Computed values

LAK on r2SCAN geometries run on amorphous In-Ga oxide (In:Ga = 3:1), O atom (bonded to 3 In; 3.54 Å from the defect) at interstitial H (charge -1; as H on metal; nearest metals In at 2.0 Å, In at 2.1 Å, In at 2.1 Å, In at 2.4 Å and In at 4.0 Å) (remark: such values missed their lab check; a learned potential made the glass; usually not the lowest form at this charge) finished: nuclear quadrupole coupling constant C_Q of ¹⁷O = 3.96 MHz